Calculations on an Au$_{i}$ center in YAG (Y$_{3}$Al$_{5}$O$_{12}$) with r²SCAN with HSE06 band edges (remark: a lower state may be missing; an unsure finite-size correction) yield a ZPL energy for electron capture by the +3 charge state of 4.54 eV, a Franck–Condon relaxation energy on electron trapping by the +3 charge state of 1.84 eV, an avg. phonon energy (e⁻ capture at q = +3) of 62 meV, a classical energy barrier to non-radiative electron capture by the defect in charge state +3 of 0.99 eV and a PL FWHM (300 K, electron capture, initial charge +3) of 0.87 eV.